First-principles data

Crystal; Symmetry; Case; Method; Remark; Surface energy σ [J/m^2]
La₃Dy₃Cu₂Si₂S₁₄(022̄1); P3, trigonal; -; r2SCAN+rVV10; -; 0.90
Mg₁₇Hg₁₂(110); I4̄3m, cubic; -; DFT (r2SCAN); -; 0.62
TaMoSi₂N₅(0001); P3m1, trigonal; -; DFT (r2SCAN); -; 0.06
VFe4Co3; R-3m; (10-11) surface; DFT (r2SCAN); -; 2.56
Lu2OsAl3; R-3m; (11-23) surface; DFT (r2SCAN); -; 1.60
YHfIr₂(331); Fm3̄m, cubic; -; DFT (r2SCAN); -; 1.46
ZnWN2; P63mc; (10-10) surface; DFT (r2SCAN); -; 2.17
Hg₁₀TiGe₄Te₂₀(001); I4̄, tetragonal; -; r2SCAN+rVV10; -; 0.34
chalcopyrite Ga₀.₅Al₀.₅P(103); -; -; DFT (r2SCAN); -; 1.25
SnO(001); P4/ncc, tetragonal; -; r2SCAN+rVV10; -; 0.10
Ni₃Rh₂AgGa₄Bi(001); P4/nmm, tetragonal; spin-paired calculation; DFT (r2SCAN); -; 0.37
PbTi₂O₆(101̄1); P3̄1m, trigonal; -; r2SCAN+rVV10; -; 1.05
Sc₅AsS₆(1̄11); P1, triclinic; -; DFT (r2SCAN); -; 0.66
La5CSb3; P63/mcm; (10-10) surface; DFT (r2SCAN); -; 0.76
Ba₂PbWO₆(101̄); C2/m, monoclinic; -; DFT (r2SCAN); -; 0.48
Ca2SnTe3; I4/mmm; (110) surface; DFT (r2SCAN); -; 0.30
Nd₅NSe₄(1̄21); P1̄, triclinic; -; DFT (r2SCAN); -; 0.61
In2TeO5; Pnma; (012) surface; DFT (r2SCAN); perhaps lowered by a distortion; 0.54
NaCu₄Cd₂ZnGa₄(111); P4/mbm, tetragonal; -; DFT (r2SCAN); -; 0.86
K3LuF6; Ia-3; (312) surface; DFT (r2SCAN); -; 0.47
FeAl₃Sb₄(102); P4̄m2, tetragonal; -; DFT (r2SCAN); may be polar; 0.64
Pt2SbP7F24; R3m; (12-32) surface; r2SCAN+rVV10; -; 0.12
tetragonal zircon BiVO₄(301); I4₁/amd, tetragonal; -; DFT (r2SCAN); -; 0.45
CuAl3PN5; C2221; (111) surface; r2SCAN+rVV10; may be polar; 2.68